Computed values

HCOOH* → COOH* + H* on Mo(111)
functional: RPBE//rev-vdW-DF2
remark: not checked against measurements
reaction energy (each species adsorbed separately): -0.36 eV

reaction Ru(Cp)* + H* → Ru* + CpH* on Ru(0001)
functional: r2SCAN+rVV10//rev-vdW-DF2
remark: this method puts whole depositions too far uphill
reaction energy (each species adsorbed separately): 0.68 eV

the reaction SiH* → H* + Si* on Si-terminated C54-TiSi2(111)
functional: RPBE//rev-vdW-DF2
remark: not checked against measurements; the surface itself rearranges
reaction energy (each species adsorbed separately): -0.07 eV

α-cristobalite SiO2(101) with 4.9 single silanols per nm², reaction O-Mo(NMe2)3* → O-Mo(NMe2)(NMeCH2)* + HNMe2 (hydrogen transfer between ligands; following O-H* + Mo(NMe2)4 → O-Mo(NMe2)3* + HNMe2; the grafted Mo is bonded to one O of the surface), 1.63 nm² cell
functional: HSE06-D3(BJ)//r2SCAN+rVV10
remark: not checked against measurements
reaction energy (to the separated products): 1.36 eV
reaction energy (to the adsorbed products, before desorption): 0.60 eV
desorption energy of the gaseous product: 0.76 eV

reaction (Cp)* → cyclo[CCHCHCHCH]* + H* on Ni/Si-terminated NiSi(111) precovered with 13.0 Si per nm², 1.16 nm² surface supercell
functional: optB88-vdW//rev-vdW-DF2
remark: not checked against measurements
reaction energy (each species adsorbed separately): -0.22 eV

a-HfO<sub>2</sub> slab with 6.7 surface OH per nm², reaction [C2H5S]* + Hf(NMe2)4 → NMe2* + [C2H5S]Hf(NMe2)3 (Hf(NMe2)4 = tetrakis(dimethylamido)hafnium) at a full inhibitor layer of ethanethiol (bound by EtSH + OH* → C2H5S* + H2O; 3.3 per nm²), less one molecule per cell,, 1.19 nm² surface unit cell
functional: HSE06-D3(BJ)//r2SCAN+rVV10
remark: not checked against measurements; one patch of a glass that a learned potential made; the separated products may be too high
reaction energy (from the separated reactants to the separated products): 0.34 eV

reaction SiN(CH3)2* → N(CH3)2* + Si* on Si-terminated IrSi(011) (axes b < a < c)
functional: r2SCAN+rVV10//rev-vdW-DF2
remark: not checked against measurements
reaction energy (each species adsorbed separately): 0.07 eV

the reaction CH2CH* → CH2* + CH* on Ir(111)
functional: RPBE//rev-vdW-DF2
remark: not checked against measurements
reaction energy (each species adsorbed separately): -0.20 eV